Simulation summary

Ga2SiTe [I-42d] | PBEsol, with HSE06's band energies | momentum relaxation time of electrons 47 fs | electron mobility from full matrix elements, along the best axis 310 cm²/(V s) | size of the Seebeck coefficient with 10¹⁸ electrons per cm³, by that model 490 μV/K | electrons' density-of-states mass on HSE06's bands 1.08 mₑ | electron mobility in the basal plane, where the crystal is tetragonal, trigonal or hexagonal 310 cm²/(V s) | weighted electron mobility, the mobility times the density-of-states mass to the power 3/2 280 cm²/(V s)
MoSe2 [R3m] | PBEsol, with HSE06's band energies (remark: not converged) | momentum relaxation time of electrons 130 fs | electron mobility from full matrix elements, along the best axis 560 cm²/(V s) | electron mobility in the basal plane, where the crystal is tetragonal, trigonal or hexagonal 390 cm²/(V s) | weighted electron mobility, the mobility times the density-of-states mass to the power 3/2 550 cm²/(V s) | electron mobility along c, where the crystal is tetragonal, trigonal or hexagonal 560 cm²/(V s) | ambipolar mobility 304 cm²/(V s)
ZnAlSbTe [R3m] | PBEsol, with HSE06's band energies (remark: not converged) | momentum relaxation time of electrons 110 fs | electron mobility from full matrix elements, along the best axis 1100 cm²/(V s) | electron mobility in the basal plane, where the crystal is tetragonal, trigonal or hexagonal 1100 cm²/(V s) | weighted electron mobility, the mobility times the density-of-states mass to the power 3/2 76 cm²/(V s) | electron mobility along c, where the crystal is tetragonal, trigonal or hexagonal 1100 cm²/(V s)
Sr2SiSe2S2 [Ama2] | PBEsol, with HSE06's band energies | momentum relaxation time of electrons 10 fs | electron mobility from full matrix elements, along the best axis 28 cm²/(V s) | size of the Seebeck coefficient with 10¹⁸ electrons per cm³, by that model 450 μV/K | electrons' density-of-states mass on HSE06's bands 0.73 mₑ | acoustic phonons' share of the holes' resistance, to the nearest 5% 5 % | momentum relaxation time of holes 7 fs
CuZn2GaTe4 [I-42m] | PBEsol, with HSE06's band energies (remark: not converged) | momentum relaxation time of electrons 150 fs | electron mobility from full matrix elements, along the best axis 2100 cm²/(V s) | electron mobility in the basal plane, where the crystal is tetragonal, trigonal or hexagonal 2100 cm²/(V s) | weighted electron mobility, the mobility times the density-of-states mass to the power 3/2 82 cm²/(V s) | electron mobility along c, where the crystal is tetragonal, trigonal or hexagonal 2000 cm²/(V s)